Computed values

DFT-PBEsol gives In substituting for Si (10-fold site) in monoclinic TiTaGe₂Si₂ (space group #5) (25% In) a density of electronic states g(E) within roughly 0.4 eV on either side of the Fermi level of 0.299 states/eV per atom.
DFT-PBE predicts that orthorhombic ScS (space group #71) (under -0.75% of biaxial strain in the (110) plane) has a density of electronic states g(E) within roughly 0.4 eV on either side of the Fermi level of 0.509 states/eV per atom.